DFT results

rev-vdW-DF2 run on CHCHCHCHCH/W(110) finished: minimum bond length from adsorbed-species carbon to surface tungsten = 2.15 angstrom, minimum bond length from adsorbed-species hydrogen to surface tungsten = 2.04 angstrom, d_max(C-C) within the adsorbate = 1.47 angstrom, intra-adsorbate C–H bond length = 1.15 angstrom